Calculated properties

ScIn3O4Cl2Br2 (Fmm2) | r2SCAN+D3(BJ) | E_form: -2.03 eV atom⁻¹
Be5Zr (P6/mmm) | r2SCAN | E_form: -0.27 eV atom⁻¹
Ga4InN5 (Immm) | r2SCAN | E_form: -0.07 eV atom⁻¹
Rb2CuF5 (P4/mmm) | HSE06 (remark: not the ground state) | E_form: -2.27 eV atom⁻¹
TaRhCoMn (I-4m2) | PBEsol | E_form: -0.23 eV atom⁻¹
CrAlS3 (Cmc21) | r2SCAN (remark: doubtful: it includes the strain energy of another functional's geometry) | E_form: -1.17 eV atom⁻¹
HfMg5 (Cmmm) | r2SCAN | E_form: 0.12 eV atom⁻¹
Cu5ZnSe (P4/mmm) | AM05 | E_form: 0.00 eV atom⁻¹